Computed values

* NiIn3 (space group P63/mmc, hexagonal): DFT (r2SCAN) (remark: doubtful: it includes the strain energy of another functional's geometry) energy relative to the Immm phase 140.1 meV/atom
* GeSi2O6 (space group C2), +2% biaxial strain in the (001) plane: DFT (PBEsol) maximum distance from Ge to its first-shell neighbors 1.743 Å, strain component in the direction normal to (001) -0.665 %
* SnSiGe (space group Cm, monoclinic), +1.6% biaxial strain parallel to (100), zero out-of-plane strain: DFT (r2SCAN) strain-induced change in total energy 6.453 meV/atom, mean in-plane normal stress in the tension-positive convention 2.448 GPa
* bcc iron: AM05 elastic tensor component C12 165.7 GPa, elastic tensor component C44 124.1 GPa, largest single-site spin moment (m_max) 2.134 Bohr magnetons, Poisson's ratio from the Hill-averaged bulk and shear moduli 0.298, longitudinal wave velocity of the polycrystalline aggregate 6.346 km s⁻¹, transverse sound velocity vt of the polycrystalline aggregate 3.403 km s⁻¹; vs measured: C12 = 141 GPa (α, bcc, single crystal, 298 K), C44 = 117 GPa (single crystal, 298 K), ordered moment = 2.175 μB (α, for Fe, 300 K, spin moment), Poisson's ratio = 0.293 (293 K, soft), longitudinal speed of sound = 5.8 km/s (bcc), transverse speed of sound = 3230 m/s (from measured elastic properties)
* Co6ZrSnGe5 (space group P-6m2): PET-OMat-S (machine-learned potential) Hill shear modulus 83.83 GPa, isotropic Young's modulus in the Voigt–Reuss–Hill (VRH) scheme 214.5 GPa, elastic tensor component C11 267.3 GPa, elastic tensor component C12 95.21 GPa, elastic tensor component C13 88.49 GPa, elastic tensor component C33 398.3 GPa
* Ti2CuAl (space group P4/mmm, tetragonal), +3.6% [001]/[110] shear strain: SevenNet-0 (machine-learned potential) strain-induced change in total energy 2.982 meV/atom, shear stress component 1.761 GPa
* Sr2MnFeO6 (space group P4/mmm, tetragonal): DFT (PBEsol) DOS within ~0.2 eV of EF 0.301 states/eV per atom, DOS spin polarization near EF 29.99 %, largest single-site spin moment (m_max) 2.822 Bohr magnetons
* VSnS4, 2D sheet: DFT (r2SCAN) DOS within ~0.2 eV of EF 0.345 states/eV per atom, DOS spin polarization near EF 80.83 %, largest single-site spin moment (m_max) 1.008 Bohr magnetons